DFT results

C substituting for O paired with Mg substituting for Hf (C_O–Mg_Hf) in monoclinic hafnia (space group P2_1/c) (Q = 0, S = 1, O site, CN 3, avg. d(O–Hf) = 2.08 Å, ~C1) was studied in r2SCAN on HSE06 geometries (remark: such values missed their lab check; the ground state is unsure; not corrected for spin contamination), where its zero-field splitting D (spin-spin part only) equals 18067 MHz and its size of the zero-field splitting E (spin-spin part only) equals 157 MHz.